When Mo substituting for W (3-fold site) in HfWN2 in P-6 (16.7% Mo) is calculated with BLYP, the near-Fermi-level density of states (DOS, window half-width ≈ 0.4 eV) is 0.167 states/eV per atom. When the tetragonal Ga2GeBi (110) surface in I-42d, No. 122 (8.5-Å-thick slab) is calculated with r²SCAN+SOC, the near-Fermi-level density of states (DOS, window half-width ≈ 0.2 eV) is 0.121 states/eV per atom. We ran DFT (PBEsol) on the orthorhombic Cr2Pd6Ni (001) surface in Fmmm, No. 69 (11.6-Å-thick slab) (remark: not the ground state) and found that its magnetic moment per atom is 0.6 μB per atom. We ran r2SCAN meta-GGA on orthorhombic Sc2AlSi2 in Immm, No. 71 and found that its near-Fermi-level density of states (DOS, window half-width ≈ 0.4 eV) is 0.429 states/eV per atom. We ran r2SCAN meta-GGA on monoclinic Sc3InGa2Al4N10 in C2, No. 5 and found that its CBM effective mass is 0.40 m_0. We ran rVV10 on a sheet of triclinic TaMo4Se10 in P1, No. 1 (2-layer slab) and found that its energy of cleavage is 0.5 J/m^2. We ran r²SCAN+rVV10 on a sheet of monoclinic IrNiSe4 in C2/m, No. 12 (2-layer slab) and found that its vacuum work function is 5.5 eV. We ran PBEsol+DMFT on corundum-type divanadium trioxide in R-3c, No. 167 and found that its maximum long-time d-shell magnetic moment in the paramagnetic phase is 1.623 μB and its largest instantaneous d-shell magnetic moment is 2.060 μB. When orthorhombic CdZnSSe in Pmn21, No. 31 is calculated with DFT (PBEsol), the formation energy is -0.7 eV/atom. We ran PET-OMAD-S (machine-learned potential) on Ag2Cu3 in P4/nmm and found that its polycrystalline shear modulus in the Voigt-Reuss-Hill approximation is 37.65 GPa, its modulus of elasticity (Hill average) is 103.3 GPa, its elastic tensor component C11 is 165.5 GPa, its elastic tensor component C12 is 106.7 GPa, its elastic tensor component C13 is 128.7 GPa and its elastic tensor component C33 is 147.8 GPa. When orthorhombic Ba2Mg4In3Ga in C222, No. 21 is calculated with SOGGA, the near-Fermi-level density of states (DOS, window half-width ≈ 0.4 eV) is 0.637 states/eV per atom. We ran r2SCAN meta-GGA on the (100) surface of TeSe5 in C2 (21.1 Å film) (remark: doubtful: it includes the strain energy of another functional's geometry) and found that its γ_surf is 0.2 J/m^2. When the trigonal ordered Cd0.5Hg0.5S (11-20) surface in P3m1, No. 156 (10.4-Å-thick slab) is calculated with HSE12s (remark: doubtful: it includes the strain energy of another functional's geometry), the γ_surf is 0.3 J/m^2. When orthorhombic Cu2GeSTe2 in Imm2, No. 44 is calculated with DFT (PBEsol), the formation energy is -0.1 eV/atom. When the point defect Se_{N} (next to 4 Nb and 2 Zr) in orthorhombic ZrNbCN in Pmm2, No. 25 (1 out of 8) is calculated with r2SCAN meta-GGA, the near-Fermi-level density of states (DOS, window half-width ≈ 0.4 eV) is 0.268 states/eV per atom. We ran r2SCAN meta-GGA on the (11-20) surface of Ge4C in R-3m (3.7 Å film) and found that its vacuum work function is 4.9 eV.